Simulation summary

Task: estimate the r2SCAN meta-GGA result for AlTb₃Si₃O₁₂ [Ia3̄, no. 206].
Answer: density 6.07 g/cm3

Q: What does r2SCAN meta-GGA give for AuTlO₂ [Cmcm, no. 63]?
A: The density is 9.41 g/cm3, the energy relative to the most stable decomposition products is 139 meV/atom and the atomisation energy per atom is 3.20 eV per atom.

Q: What does r²SCAN+rVV10 give for MgAgNaTe₂ [P3m1, no. 156]?
A: The density is 4.90 g/cm3, the energy relative to the most stable decomposition products is 7 meV/atom and the atomisation energy per atom is 3.01 eV per atom.

Q: What does optB86b-vdW give for HgKSb [P6₃/mmc, no. 194]?
A: The density is 5.90 g/cm3, the energy relative to the most stable decomposition products is -25 meV/atom and the density of states at the Fermi level is 0.04 per eV per atom.

Q: What does r2SCAN meta-GGA give for TmPd4Al [I4/mmm]?
A: The density is 10.88 g/cm3, the energy relative to the most stable decomposition products is -13 meV/atom and the density of states at the Fermi level is 0.20 per eV per atom.

Q: What does r²SCAN+rVV10 give for wurtzite-kesterite copper zinc germanium sulfide?
A: The density is 4.46 g/cm3, the energy relative to the most stable decomposition products is -3 meV/atom and the atomisation energy per atom is 3.85 eV per atom.
In experiments on Cu2ZnGeS4 (orthorhombic, Pmn21), the density is 4.35 g/cm³.

Task: estimate the r2SCAN meta-GGA result for GaSc [Pm3̄m, no. 221].
Answer: density 5.11 g/cm3, energy relative to the most stable decomposition products 52 meV/atom, atomisation energy per atom 4.07 eV per atom and density of states at the Fermi level 0.39 per eV per atom

Task: estimate the r²SCAN+rVV10 result for α-lead tin fluoride [P4/nmm, no. 129].
Answer: density 7.12 g/cm3 and atomisation energy per atom 4.21 eV per atom
As measured, it has a density of 6.57 g/cm³ (tetragonal, X-ray density).